Simulation summary

Q: What does non-SCC DFTB (tight binding) give for beta-quartz silicon dioxide ((10-10)-plane biaxial strain: +3%)?
A: The strain energy is 15.63 meV atom⁻¹ and the mean in-plane stress σ_∥ (positive = tensile) is 6.392 GPa.

Q: What does EAM (force field) give for monoclinic WMo2Pt6 intermetallic [C2/m] (-2.4% strain applied along the [001] axis)?
A: The strain energy is 4.270 meV atom⁻¹ and the axial stress under uniaxial loading (tensile positive) is -3.880 GPa.

Task: estimate the LDA result for triclinic Cd3Br4Cl2 [P-1] ((100)-plane biaxial strain: -3.6%).
Answer: strain energy 15.03 meV atom⁻¹ and mean in-plane stress σ_∥ (positive = tensile) -2.639 GPa

Task: estimate the MACE-MPA-0 (machine-learned potential) result for NaTi2O3 [P-3m1] (-3.6% uniaxial strain along [11-20], other dimensions held).
Answer: strain energy 9.282 meV atom⁻¹ and axial stress under uniaxial loading (tensile positive) -7.971 GPa

Q: What does PBEsol give for orthorhombic magnesium chromium molybdenum oxide Mg2CrMoO8 [Amm2] (-2.25% uniaxial deformation along [100], cell otherwise fixed)?
A: The strain energy is 2.187 meV atom⁻¹ and the axial stress under uniaxial loading (tensile positive) is -2.172 GPa.

Task: estimate the WC result for rhombohedral ordered Ga0.5Al1.5O3 [R3] (-2% strain applied along the [0001] axis) (remark: doubtful: it includes the strain energy of another functional's geometry).
Answer: strain energy 1.957 meV atom⁻¹

Q: What does CHGNet 0.3.0 (machine-learned potential) give for α-elemental boron ([1-100], [0001] shear strain component = +1.2%)?
A: The strain energy is 0.349 meV atom⁻¹ and the shearing stress (τ) is 1.411 GPa.

Task: estimate the PBE result for orthorhombic LiRh3 intermetallic [Imm2] ((100) in-plane biaxial strain of +1.6%, no out-of-plane cell relaxation) (remark: doubtful).
Answer: strain energy 8.340 meV atom⁻¹

Q: What does SevenNet-l3i5 (machine-learned potential) give for cubic YAuCu4 intermetallic [F-43m] ((001)-plane biaxial strain: +4.5%)?
A: The strain energy is 23.56 meV atom⁻¹ and the mean in-plane stress σ_∥ (positive = tensile) is 5.115 GPa.

Task: estimate the PBEsol result for NbAs [I41md] (+3% biaxial strain in the (100) plane).
Answer: strain energy 22.87 meV atom⁻¹ and mean in-plane stress σ_∥ (positive = tensile) 7.013 GPa

Task: estimate the PBEsol result for a freestanding sheet of palladium(II) selenite (in-plane strain: +1.5%, biaxial).
Answer: strain energy 0.316 meV atom⁻¹ and average in-plane stress σ_2D (+ tensile, − compressive) 0.282 N/m

Q: What does SevenNet-l3i5 (machine-learned potential) give for LaYHf2O7 [Imma] (+1% biaxial strain in the (100) plane, other dimensions held)?
A: The strain energy is 3.321 meV atom⁻¹ and the mean in-plane stress σ_∥ (positive = tensile) is 3.793 GPa.